Calculated properties

With r2SCAN meta-GGA, we obtain for MoRu₄Al₃ (I4/mmm) a mean atomic volume of 13.6 Å3/atom. Calculations on KNbTeO6 (P-31c) with r2SCAN meta-GGA yield a bulk modulus B of 55 GPa. Calculations on Hf₆Fe₅Ir (Cmmm) with r2SCAN meta-GGA yield an average energy of a set of vacancies of 1.76 eV. Calculations on SrCoB (P4/nmm) with r2SCAN meta-GGA yield a formation energy from the elements of -0.23 eV/atom.